ScMgZnAl in F-43m
functional: DFT (r2SCAN)
reflectivity at 450 nm: 55 %
reflectivity at 550 nm: 50 %
reflectivity at 633 nm: 46 %
reflectivity at 650 nm: 48 %

BaAu4Al8Si in I4/mmm
functional: DFT (r2SCAN)
reflectivity at 450 nm: 43 %
reflectivity at 550 nm: 38 %
reflectivity at 633 nm: 40 %
reflectivity at 650 nm: 41 %

Y2SnCl8 in C2/m
functional: r2SCAN+rVV10
b-axis electron effective mass: 1.1 mₑ
effective mass of electrons at an angle of 31° to the crystallographic c axis: 1.6 mₑ
me* (12° from [10−1]): 2.2 mₑ

CuMnPtO6 in C2/c
functional: r2SCAN+U
absolute value of the nuclear quadrupole coupling constant of manganese: 4.81 MHz
highest nuclear quadrupole resonance frequency of manganese: 1.36 MHz

C13H23BrO in P2_1
functional: r2SCAN+rVV10 shifted to the HSE06 gap
direct absorption edge (α = 1 μm⁻¹): 6.12 eV
computed absorption edge offset above Eg: 0.57 eV
direct absorption edge (α = 10 μm⁻¹): 7.44 eV
direct absorption coefficient at 589 nm: 0.00 per μm
theoretical maximum power conversion efficiency of a 0.5 μm thick solar cell from direct absorption: 0.0 %

BaLuAgSe2S in Cmcm
functional: r2SCAN+rVV10 shifted to the HSE06 gap
index of refraction for a-polarized light (589 nm): 2.73
index of refraction along b at a wavelength of 589 nm: 2.66
refractive index along the c axis at 589 nm: 2.69

Na2C3O2 in C2/c
functional: DFT (r2SCAN)
hole effective mass at 3° from the a* axis: 16 mₑ
effective mass of holes at 3° to the c-axis: 21 mₑ
hole eff. mass (b direction): 24 mₑ

Ag2TiF6 (silver hexafluorotitanate) in P4_2/mnm
functional: r2SCAN shifted to the HSE06 gap
long-wavelength index of refraction: 1.65
high-frequency dielectric constant: 2.72
n at 589 nm: 1.68
zero-frequency electronic birefringence Δn(0): 0.008
double refraction for 589 nm light: 0.007
Abbe number: 27